Simulation summary

PBEsol run on GeSi3 (Pmm2), neutral Si vacancy (next to 2 Ge and 2 Si), 32-atom cell, Ge-rich finished: defect formation energy = 2.89 eV
r²SCAN+rVV10 run on scheelite-type BaO₄W (I4₁/a, #88), Ru(W) center, substituted fraction x = 1/8 finished: net spin moment of the cell = 2 μB, largest spin moment on one atom = 0.927 μB
PBEsol run on TlNbOF4 (C2), (100) surface, 9.3 Å film finished: mean distance to the nearest neighbour = 1.974 Å, distance between the film's outermost nuclei = 8.054 Å, shortest distance between two atoms = 1.781 Å
r²SCAN+SOC run on Pd₂₅Ta₉Zn₂ (Immm, #71), intermediate pair (remark: doubtful: it includes the strain energy of another functional's geometry) finished: interaction energy of the pair (negative for attraction) = 0.053 eV
r²SCAN+rVV10 run on F₆LiTc (Fm-3m, #225), neutral V(Li) center, simulation box of 32 atoms finished: density of states within about 0.4 eV of the Fermi level = 0.996 states/eV per atom
HSE06 run on Na₂S₄SbSc (P2/m, #10) finished: energy of formation = -1.29 eV/atom
SOGGA run on B₃Nb₂ (C2/c, #15), Ta(Nb) center (12-fold site), substituted fraction x = 1/20 finished: density of states within about 0.4 eV of the Fermi level = 0.285 states/eV per atom
HSE06 run on Ni₂RhSc₃ (P4/mmm, #123), (110) surface plane, 8.9-Å-thick slab (remark: doubtful: it includes the strain energy of another functional's geometry) finished: surface energy = 1.47 J/m2
r²SCAN+D3(BJ) run on S₃Sc₆Se₂ (C2/m, #12), (010) surface plane, 5.5-Å-thick slab finished: work function = 3.38 eV
optPBE-vdW run on Cu₄InSc (F-43m, #216), Ni(Cu) center, substituted fraction x = 1/16 finished: density of states within about 0.4 eV of the Fermi level = 0.388 states/eV per atom
HSE06 run on AgGaSe₂ (Pna2₁, #33) finished: energy of formation = -0.58 eV/atom; vs observed: AgGaSe2 (I-42d): formation enthalpy -239.4 kJ/mol (298 K, EMF)
PBEsol run on SnGe2SeTe2 (Cm) finished: energy of formation = -0.20 eV/atom